Simulation summary

[r2SCAN] monoclinic RbNaZnS2 (space group C2/c, No. 15): mean bond length between the Rb site and its 6 nearest neighbours = 3.445 Å